Calculated properties

In-Ga-O in the amorphous phase (In:Ga at. ratio 2:1), In atom (neighbours O at 2.04, 2.06, 2.09, 2.17 and 2.54 Å; nearest metal Ga at 3.10 Å; 2.18 Å from the defect) at an O vacancy (charge +2; the missing O was bonded to 4 In; nearest metals In at 2.1 Å, In at 2.2 Å, In at 2.4 Å, In at 2.7 Å and In at 3.2 Å) by DFT-r2SCAN (remark: not checked against measurements; a learned potential made the glass; without the cell's charged background, about 0.2 eV higher per unit of positive charge; with the core hole its sign may differ) => initial-state In 1s binding-energy shift (relative to its element's mean in the defect-free film) 0.42 eV, initial-state In 1s binding-energy shift (relative to the same atom without the defect) 0.51 eV
amorphous In-Ga-Zn oxide (In:Ga:Zn = 2:1:2), In atom (bonded to 4 O; to 6 O without the defect; 2.84 Å from the defect) at an O vacancy holding one H (charge -1; as H on metal; the missing O was bonded to 2 In and 1 Ga; nearest metals Ga at 1.6 Å, In at 1.6 Å, In at 2.8 Å, Ga at 3.2 Å and Zn at 3.5 Å) by DFT-r2SCAN (remark: such values missed their lab check, which had only other elements; a learned potential made the glass; it may ionize in a larger cell; metals trap two of the electrons, and in HSE06 such forms are almost never as stable as charge +1) => quadrupole coupling C_Q of ¹¹⁵In 310 MHz, field-gradient asymmetry η 0.45
amorphous Ga-Zn oxide (Ga:Zn = 2:1), O atom (bonded to 2 Ga and 1 Zn at 1.83 to 1.94 Å) (the lower in coupling of 2 such), defect-free, quenched sample 3 by DFT-r2SCAN (remark: such values missed their lab check; a learned potential made the glass) => quadrupole coupling C_Q of ¹⁷O 5.29 MHz, field-gradient asymmetry η 0.74
[Bi(C2H7NO)(OH)(H2O)3]²⁺ in aqueous solution, pentagonal pyramidal, singlet, ligand bound by 1 alcohol OH and 1 amine N, protonated at coordinated alcohol O; ligand, in any protonation state: ethanolamine by B3LYP-D4/C-PCM with no outer waters => highest harmonic wavenumber 3826 cm-1
hexagonal tungsten carbide (WC) (P-6m2, #187), random substitution of tungsten by molybdenum, W-site fraction 6%, overall site fraction 2.9/100 by DFT-PBEsol => root-mean-square displacement of the atoms from their lattice sites 0.00 Å, largest principal strain against the perfect crystal at equal volume (in any cell, uncertain by up to 2 points) 0.1 %
theta-aluminum oxide, vacancy–Mg complex (VAl–MgAl), charge -1, spin 3/2, on the Al site with 4 O at a mean 1.77 Å and the Al site with 6 O at a mean 1.93 Å, about Cs symmetry, nucleus: Mg with 6 O at 1.99 to 2.15 Å, part of the defect, 3.56 Å from the atom with the most spin by DFT-HSE06 (remark: the ground state is unsure; the isotropic part lacks core polarization) => principal ²⁵Mg hyperfine value (smallest in size) 0.15 MHz, principal ²⁵Mg hyperfine value (middle in size) 0.28 MHz, principal ²⁵Mg hyperfine value (largest in size) 0.41 MHz
Ge(111):H with one H on every atop site, gain peak (mostly the rock of CH3 bonded to N; the higher in wavenumber of 2 such) in the infrared difference spectrum (after less before, reacting groups only, field normal to the surface, 20 cm-1 line width) of the step Ge-H* + Hf(NMe2)4 → Ge-Hf(NMe2)3* + HNMe2, cell area 1.2 nm² by r²SCAN+rVV10 (remark: the product may have lower forms) => harmonic wavenumber 1285 cm-1
clean p(2×2)-reconstructed Si(100) surface with asymmetric dimers, band of the bend of CH bonded to two C and Hf (mixed with the C-C stretch of CH bonded to two C and Hf; the 3rd highest in wavenumber of 6 such; one mode per cell) at the reacting site after the step HfCp(NMe2)3 → Hf(C5H5)(NMe2)2* + NMe2*, cell area 1.2 nm² by DFT-PBEsol (remark: the product may have lower forms) => harmonic wavenumber 1056 cm-1
amorphous In-Zn oxide (In:Zn = 1:1), O atom (neighbours Zn at 2.05 Å (which has 4 O), In at 2.11 Å (4 O), Zn at 2.14 Å (5 O), Zn at 2.14 Å (5 O); 2.36 Å from the defect) at an O vacancy with one H 4.6 Å away (charge -1; as H on metal; the missing O was bonded to 3 In and 1 Zn; the metals nearest to the vacant site are In at 1.7 Å, In at 2.3 Å, In at 2.5 Å, In at 2.5 Å and Zn at 3.5 Å) by LAK ΔSCF on r²SCAN geometries (remark: not checked against measurements; a learned potential made the glass; it may ionize in a larger cell; metals trap two of the electrons, and in HSE06 such forms are almost never as stable as charge +1; without the cell's charged background, about 0.2 eV higher per unit of positive charge) => core-level O 1s binding-energy shift (relative to its element's mean in the defect-free film) -1.50 eV
single interstitial Ir atom in a-Na2Si2O5, in charge state +1, EF = (E_VBM + E_CBM)/2, averaged over the most favourable site per cell by HSE06 on r²SCAN geometries (remark: not checked against measurements; a learned potential made the glass) => solution energy (against a free Ir atom) -3.46 eV
normal Si-O bond close to the Si(001)/HfSiO4 interface, 0.1 Å into the Si from interface 1, the upper (001) face of Si against HfSiO4, total charge 0, reaction: among the atoms of Si-O + H2O, a step that breaks O-H and forms Si-O and O-H by r²SCAN+rVV10 + transition-state theory with a kT/h prefactor (remark: one path at one site in one model; a more direct path may be much lower; not checked against measurements) => log10 of the zero-point-corrected forward rate per second (at 125 °C) -9.5, log10 of the zero-point-corrected forward rate per second (at 400 °C) -0.1, log10 of the zero-point-corrected reverse rate per second (at 125 °C) 6.1, log10 of the zero-point-corrected reverse rate per second (at 400 °C) 9.1
(V_N + F) near the interface of polar-oriented GaN with overlying Si3N4, depth 5.1 Å in a-Si3N4 from interface 1 with the Ga face (0001) of GaN by DFT-HSE06 (remark: one site in one model; includes a wider rearrangement of the stack; its rebonding leaves an atom further out short of a bond; not checked against measurements) => binding energy (positive if bound) relative to interstitial F 4.7 Å into the amorphous Si3N4 (Fermi level at the VBM of GaN) 2.65 eV
amorphous In-Ga-Zn oxide (In:Ga:Zn = 4:1:1), Zn atom (neighbours O at 1.98, 1.98, 2.03 and 2.05 Å; nearest metal Zn at 3.04 Å; 2.46 Å from the defect) at an O vacancy (charge +2; the missing O was bonded to 3 In and 2 Zn; nearest metals In at 2.3 Å, Zn at 2.5 Å, In at 2.5 Å, Zn at 2.5 Å and In at 2.6 Å) by r²SCAN ΔSCF (remark: not checked against measurements; a learned potential made the glass; includes a lasting rearrangement of the glass; without the cell's charged background, about 0.2 eV higher per unit of positive charge) => core-level Zn 2p binding-energy shift (relative to its element's mean in the defect-free film) 0.19 eV
h-BN (P63/mmc), C on B's site next to C on B's site, at the measured lattice, charge +1, spin 1/2, about C2v symmetry, nucleus: B with 3 N at 1.42 to 1.52 Å, 2.49 Å from the atom with the most spin by DFT-HSE06 => quadrupole coupling eQVzz/h of ¹¹B 3.46 MHz, field-gradient asymmetry η 0.56, net spin on the atom (in its Voronoi cell) 0.002 electrons, net p spin on the atom (in its PAW sphere) 0.002 electrons
elementary step *SiBrI2 → *SiI2 + *Br on tetragonal-phase MoSi2(110) with mixed Mo/Si termination by r²SCAN+rVV10//rev-vdW-DF2 (remark: not checked against measurements) => reaction energy (each species adsorbed separately) -0.03 eV
W-for-Si substitution at the (011) twin boundary of MnP-structure NiSi, solute coverage 1.51 atoms/nm² by DFT-PBEsol (remark: not checked against measurements) => segregation energy from the same sort of site in bulk NiSi (negative if bound) (most stable site) -0.02 eV
HCOOH* → CHOH* + O* on Ru(10-15) precovered with 5.9 C2H5/nm², surface cell area 1.35 nm² by RPBE//rev-vdW-DF2 (remark: the layer rearranges into a higher form than its reference, and a lower one may exist; the layer has a lower arrangement that the search missed; the search may have missed a lower arrangement of the layer; the reactant is unbound in this method, so this means little) => activation barrier from the adsorbed reactant 1.21 eV
the reaction cyclo[CH(CH2CH3)CH2CH2CH2CH2]* → cyclo[C(CH2CH3)CH2CH2CH2CH2]* + H* on Al-terminated NiAl(100) by harmonic transition-state theory on r²SCAN+rVV10//rev-vdW-DF2 (remark: the same calculation in rev-vdW-DF2 missed its lab check on barriers; further bonds break past the saddle) => log10 of the forward rate constant in s⁻¹ (200 °C) 1.4, log10 of the forward rate constant in s⁻¹ (300 °C) 3.2, log10 of the forward rate constant in s⁻¹ (400 °C) 4.6, log10 of the backward rate constant in s⁻¹ (300 °C, per site at unit coverages) -0.7, log10 of the reaction probability per collision from the gas (300 °C) -8.7
a-HfO2 functionalized with OH at 6.7 groups/nm², I atom (bonded to Ti, and to Hf of the surface) of intact adsorbed TiI4, adsorption density 0.84 nm⁻² by PBEsol ΔSCF on r²SCAN+rVV10 geometries (remark: its lab check passed, but had no case like this; one small patch, and a learned potential made the glass) => core-level I 3d5/2 binding energy (from the vacuum level of the adsorbate-free surface, calibrated to one measured line) 623.48 eV
As vacancy with added NH near the interface of Al2O3 on As-terminated In0.5Ga0.5As(001), 1.1 Å below the upper Al2O3/As-terminated In0.5Ga0.5As(001) interface (interface 1), in the In0.5Ga0.5As by DFT-HSE06 (remark: one site in one model; includes a wider rearrangement of the stack; not checked against measurements) => binding energy (positive if bound) relative to a free NH radical (charge 0 before and after) 4.45 eV, binding energy (positive if bound) relative to a free NH radical (charge -1 before and after) 5.03 eV
unterminated 4H-SiC(11-20) surface, N atom (in C4H12NSi; bonded to 2 C and Si, and to Si of the surface) of reacted SiMe3(NMe2) (split into C4H12NSi (on C and Si) and CH3 (on Si)), adsorption density 0.93 nm⁻² by PBEsol ΔSCF on r²SCAN+rVV10 geometries (remark: not checked against measurements; other products may be lower) => core-level N 1s binding-energy shift (relative to N bonded to 2 C and Si in gaseous SiMe3(NMe2)) 1.80 eV
amorphous Al3O3N network, reaction Al-N + NH3 → Al-NH2 + H-N of one molecule with one Al-N bond, scission of one typical 1.91 Å bond, first shell of attacked Al: 1 O + 3 N, of departing N: 4 Al, Al–N–Al angles involving this bond 87°, 113° and 114° by r²SCAN+rVV10 (remark: a learned potential made the glass; other bonds change too; the attacked bond doesn't fully break) => zero-point correction to the transition-state energy (relative to the free gas and the empty glass) 0.04 eV, zero-point correction to the reaction energy (from the free gas and the empty glass) 0.11 eV
the gas-phase dissociative ionization e⁻ + LaCl2(OSiMe3) → LaCl2 + OSiMe3⁺ (rearranged) + 2 e⁻ by CCSD(T)//ωB97X-D3(BJ) (remark: not checked against measurements) => thermochemical threshold energy at 0 K 11.88 eV
clean m-ZrO2(-111), N atom (bonded to 2 N, and to Zr of the surface) of intact adsorbed benzotriazole, adsorption density 0.75 nm⁻² by r²SCAN on r²SCAN+rVV10 geometries (remark: less sure, as electrons probably drifted into a level that the hole pulls down) => Bader charge of N (with the core hole, counting its charge) -0.41 e, adsorbate's gain of Bader electrons with the core hole (which overstates the charge transfer) 0.20